Computed values

[DFT (PBE)] hexagonal VMoN2 [P6_3/mmc], neutral Va_V defect, 32-atom supercell, referenced to the pure elements: ΔE_f = 4.28 eV
[PET-OMat-S (machine-learned potential)] trigonal Hf6O [P-31c], neutral V_O defect, 42-atom host supercell, Hf-rich regime: ΔE_f = -0.04 eV
[r2SCAN meta-GGA] coesite (silica), neutral V_O defect (site 3 of 5), 24-atom host supercell, O-rich regime: ΔE_f = 6.48 eV
[revPBE] LaYH2O4 [Pm], neutral O vacancy (site 1 of 4), 32-atom cell, from the pure elements (remark: doubtful: it includes the strain energy of another functional's geometry): ΔE_f = 6.50 eV
[PBE+D3(BJ)] TaNbS2Te2 [P-6m2], neutral Te vacancy, 24-atom cell, from the pure elements: ΔE_f = 1.94 eV
[DFT (PBEsol)] Ti2InC MAX phase, neutral V_Ti defect, 32-atom supercell, referenced to the pure elements: ΔE_f = 5.39 eV
[DFT (PBEsol)] calcite-type zinc carbonate, neutral V_Zn defect, 40-atom supercell, referenced to the pure elements: ΔE_f = 5.39 eV
[rSCAN] orthorhombic Si2SnGe [Pmm2], neutral H_i defect, 24-atom supercell, referenced to the pure elements (remark: doubtful: it includes the strain energy of another functional's geometry): ΔE_f = 1.21 eV
[DFT (PBE)] orthorhombic Nb2AsP [Imm2], neutral Cu_i defect, 36-atom supercell, referenced to the pure elements: ΔE_f = 1.72 eV
[DFT (PBEsol)] hexagonal Laves phase TaCr2, neutral H_i defect, 36-atom host supercell, Ta-rich regime: ΔE_f = 0.08 eV
[r2SCAN+D4] CdHgTe2 [P3m1], neutral Hg-on-Cd antisite, 36-atom cell, from the pure elements (remark: doubtful: it includes the strain energy of another functional's geometry): ΔE_f = 0.74 eV
[DFT (PBEsol)] willemite-II silicon nitride [I-43d], neutral H_i defect, 28-atom host supercell, Si-rich regime: ΔE_f = 2.94 eV
[DFT (PBE)] trigonal In2PAs [P3m1], neutral In_P defect, 36-atom supercell, referenced to the pure elements (remark: doubtful: it includes the strain energy of another functional's geometry): ΔE_f = 2.55 eV
[r2SCAN+D3(BJ)-ATM] delta′-niobium nitride [P6_3/mmc], neutral N_i defect, 36-atom host supercell, N-rich regime: ΔE_f = 4.44 eV
[DFT (PBE)] gallium telluride, neutral V_Te defect in a sheet, 36-atom host supercell, Te-rich regime: ΔE_f = 2.47 eV
[PET-OMat-S (machine-learned potential)] SnSi5 [P31m], neutral H interstitial, 36-atom cell, Si-rich: ΔE_f = 1.05 eV